{"compound": "SnSiGe2", "space_group": "R3m", "method": "LAK", "density of states within about 0.2 eV of the Fermi level [states/eV per atom]": 0.013}
{"compound": "CsGaOSe", "space_group": "Pmm2", "method": "DFT (PBEsol)", "density of states within about 0.2 eV of the Fermi level [states/eV per atom]": 0.214, "mean Fermi velocity [10⁵ m/s]": 3.423}
{"compound": "Zr4Se3S", "space_group": "Pm-3m", "method": "r2SCAN meta-GGA", "remark": "doubtful", "density of states within about 0.2 eV of the Fermi level [states/eV per atom]": 0.753}
{"compound": "WVO4", "space_group": "Cmmm", "method": "PW91", "density of states within about 0.2 eV of the Fermi level [states/eV per atom]": 0.441, "spin polarisation near the Fermi level [%]": 57.48, "largest spin moment on one atom [μB]": 1.563}
{"compound": "GaAlNAs", "space_group": "P3m1", "system": "on the lattice of GaAlNP", "method": "DFT (PBE)", "density of states within about 0.2 eV of the Fermi level [states/eV per atom]": 0.092}
{"compound": "CaCu5-type GdCo5", "system": "ε_[0001] = -4.5%, uniaxial", "method": "WC", "density of states within about 0.2 eV of the Fermi level [states/eV per atom]": 1.688, "spin polarisation near the Fermi level [%]": -75.62, "largest spin moment on one atom [μB]": 6.777}
{"compound": "Cd2Sn2C3", "space_group": "R3m", "method": "DFT (PBEsol)", "density of states within about 0.2 eV of the Fermi level [states/eV per atom]": 0.206}
{"compound": "double hexagonal close-packed lanthanum metal", "system": "initial space group P63/mmc", "method": "DFT (PBEsol)", "density of states within about 0.2 eV of the Fermi level [states/eV per atom]": 1.525, "energy relative to the bcc structure [meV/atom]": -142.9}
{"compound": "rock-salt lutetium monobismuthide", "system": "+1.6% strain along [111], no Poisson relaxation", "method": "PBEsol+D3(BJ)", "density of states within about 0.2 eV of the Fermi level [states/eV per atom]": 0.153, "mean Fermi velocity [10⁵ m/s]": 7.898, "energy relative to the unstrained cell [meV/atom]": 2.056, "uniaxial stress, positive in tension [GPa]": 1.558}
{"compound": "Ta2WCN2", "space_group": "Pm", "method": "DFT-LDA", "density of states within about 0.2 eV of the Fermi level [states/eV per atom]": 0.146}
{"compound": "CoPd3Ge2Si2", "space_group": "Pm", "system": "at p = 6 GPa", "method": "optB88-vdW", "density of states within about 0.2 eV of the Fermi level [states/eV per atom]": 0.300}
{"compound": "Ti2Se", "space_group": "P-3m1", "method": "DFT-LDA", "remark": "doubtful", "density of states within about 0.2 eV of the Fermi level [states/eV per atom]": 0.449}
{"compound": "Ce3Ga", "space_group": "Pm-3m", "system": "at p = 2 GPa", "method": "DFT (PBE)", "density of states within about 0.2 eV of the Fermi level [states/eV per atom]": 2.830, "mean Fermi velocity [10⁵ m/s]": 1.243}
{"compound": "hexagonal Sb2Te", "space_group": "P-3m1", "method": "revPBE", "remark": "doubtful", "density of states within about 0.2 eV of the Fermi level [states/eV per atom]": 0.084}
{"compound": "Hf3RuN4", "space_group": "R-3m", "method": "vdW-DF-cx", "density of states within about 0.2 eV of the Fermi level [states/eV per atom]": 0.231}
{"compound": "Co3In2", "space_group": "R-3m", "method": "DFT (PBEsol)", "density of states within about 0.2 eV of the Fermi level [states/eV per atom]": 1.170, "spin polarisation near the Fermi level [%]": -61.42, "largest spin moment on one atom [μB]": 1.320}